Nb diffusion along the Rh(111)/Ti-terminated TiN(111) coincidence interface (matched at 16:13 surface cells, rotated by 13.9°, TiN strained by -0.4% and -0.4%) was studied in RPBE (remark: the same calculation in r2SCAN missed its lab check; an idealized interface; metastable, as the host can rebuild around the defect), where its energy barrier for migration along [-101] of the pair formed by Nb on a Rh site and a Rh vacancy equals 1.87 eV and its energy barrier for migration along [1-21] of the pair formed by Nb on a Rh site and a Rh vacancy equals 1.87 eV.